DFT results

With HSE06, we obtain for C on As's site with added H near the interface of Al2O3 on As-terminated In0.5Ga0.5As(001) (depth 3.8 Å in the In0.5Ga0.5As, upper As-terminated (001) face against Al2O3, interface 1) (remark: one site in one model; shallow levels aren't counted) a stable charge across the gap of In0.5Ga0.5As of 0.00 e.